VBr2 (#164) / LDA (VWN) (remark: not the ground state) / mean electron effective mass: 0.98 m_e